compound  symmetry  system  theory  remark  result
tetragonal HfSiO$_4$  No. 141  Vac$_{O}$, N↑ − N↓ equivalent to 0 μB at q = +2 and 1 μB at q = +1  DD-r²SCAN  one charge is never the lowest (negative U); such values missed their lab check  vertical luminescence energy for conduction-band electron capture, initial defect charge +2 2.04 eV; vertical photoionization energy for electron emission from charge state +1 7.03 eV; vertical optical emission energy, defect to valence band, charge +1 before capture 1.55 eV; vertical photoionisation energy for hole release from charge state +2 6.55 eV
hexagonal La2O3  P-3m1  vacancy of O, on the O site with 4 La neighbours at a mean 2.39 Å, net spin 1 μB at charge -1 and 2 μB at charge -2, in a metastable form at charge -1  DD-r²SCAN  one charge is never the lowest (negative U); the spin is unsure; the host also self-traps holes; such values missed their lab check  vertical optical emission energy, defect to valence band, charge -2 before capture 4.44 eV; vertical photoionisation energy for hole release from charge state -1 6.03 eV
m-HfO$_2$  -  N$_{O}$, O site with Hf coordination number 3 and average bond distance 2.08 Å, supercell moment 1 μB for charge +4, 0 μB for charge +3, metastable atomic arrangement for charge +4  DD-r²SCAN  it has rearranged away from the named sites; one charge is never the lowest (negative U); such values missed their lab check  vertical luminescence energy for conduction-band electron capture, initial defect charge +4 3.52 eV; vertical photoionization energy for electron emission from charge state +3 6.40 eV
4H-SiC  -  Mn$_{Si}$, Si(h) site, total magnetization 2 μ_B (q = +1) and 3 μ_B (q = 0)  DD-r²SCAN  such values missed their lab check  vertical luminescence energy for conduction-band electron capture, initial defect charge +1 1.92 eV; vertical photoionization energy for electron emission from charge state 0 2.67 eV; vertical optical emission energy, defect to valence band, charge 0 before capture 0.83 eV; vertical photoionisation energy for hole release from charge state +1 1.58 eV
diamond cubic Si  Fd-3m  Au on Si's site next to Te on Si's site, net spin 2 μB at charge +1 and 1 μB at charge 0  DD-r²SCAN  the spin is unsure; such values missed their lab check  vertical luminescence energy for conduction-band electron capture, initial defect charge +1 0.53 eV; vertical photoionization energy for electron emission from charge state 0 0.84 eV; vertical optical emission energy, defect to valence band, charge 0 before capture 0.31 eV; vertical photoionisation energy for hole release from charge state +1 0.62 eV
GaAs  -  As$_{Ga}$, N↑ − N↓ equivalent to 0 μB at q = +2 and 1 μB at q = +1  HSE06  such energies were too low in their lab check  vertical luminescence energy for conduction-band electron capture, initial defect charge +2 0.69 eV; vertical photoionization energy for electron emission from charge state +1 1.01 eV; vertical optical emission energy, defect to valence band, charge +1 before capture 0.34 eV; vertical photoionisation energy for hole release from charge state +2 0.65 eV
beta-Si3N4  P63/m  interstitial Si, net spin 1 μB at charge +1 and 0 μB at charge 0  DD-r²SCAN  the spin is unsure; such values missed their lab check  vertical luminescence energy for conduction-band electron capture, initial defect charge +1 1.93 eV; vertical photoionization energy for electron emission from charge state 0 3.93 eV; vertical optical emission energy, defect to valence band, charge 0 before capture 3.02 eV; vertical photoionisation energy for hole release from charge state +1 5.02 eV
α-quartz SiO$_2$  No. 154  Au$_{i}$, N↑ − N↓ equivalent to 1 μB at q = +2 and 0 μB at q = +1  DD-r²SCAN  such values missed their lab check  vertical luminescence energy for conduction-band electron capture, initial defect charge +2 7.14 eV; vertical photoionization energy for electron emission from charge state +1 9.55 eV; vertical optical emission energy, defect to valence band, charge +1 before capture 1.03 eV; vertical photoionisation energy for hole release from charge state +2 3.44 eV
sapphire (Al$_2$O$_3$)  -  Sb$_{Al}$, N↑ − N↓ equivalent to 1 μB at q = +1 and 0 μB at q = 0  DD-r²SCAN  one charge is never the lowest (negative U); such values missed their lab check  vertical luminescence energy for conduction-band electron capture, initial defect charge +1 3.20 eV; vertical photoionization energy for electron emission from charge state 0 6.43 eV; vertical optical emission energy, defect to valence band, charge 0 before capture 3.72 eV; vertical photoionisation energy for hole release from charge state +1 6.95 eV
monoclinic ZnGaInO$_4$  No. 10  Zn$_{In}$, cation-ordered structure, In site coordinated by 6 O, average distance 2.19 Å, total magnetic moment 2 μB for q = +1 and 1 μB for q = 0  HSE06  such energies were too low in their lab check  vertical luminescence energy for conduction-band electron capture, initial defect charge +1 2.23 eV; vertical photoionisation energy for hole release from charge state +1 0.79 eV
β-Ga$_2$O$_3$  No. 12  Cu$_{Ga}$, Ga site surrounded by 6 O atoms averaging 2.00 Å away, m$_{tot}$(q = 0) = 2 μB, m$_{tot}$(q = -1) = 1 μB  HISS  such values missed their lab check  vertical luminescence energy for conduction-band electron capture, initial defect charge 0 1.98 eV; vertical photoionization energy for electron emission from charge state -1 4.15 eV
monoclinic ZrO2  P21/c  Co on Zr's site, net spin 4 μB at charge -1 and 3 μB at charge -2  DD-r²SCAN  such values missed their lab check  vertical luminescence energy for conduction-band electron capture, initial defect charge -1 2.54 eV; vertical photoionization energy for electron emission from charge state -2 4.58 eV
GaN  -  As$_{N}$–H$_{i}$ center, spin-polarized, total moment 1 μB at charge state 0 and 0 μB at charge state -1, not the lowest-energy structure but a metastable one at charge state 0  HISS  one charge is never the lowest (negative U); such values missed their lab check  vertical luminescence energy for conduction-band electron capture, initial defect charge 0 0.94 eV; vertical photoionization energy for electron emission from charge state -1 2.69 eV; vertical optical emission energy, defect to valence band, charge -1 before capture 1.37 eV; vertical photoionisation energy for hole release from charge state 0 3.12 eV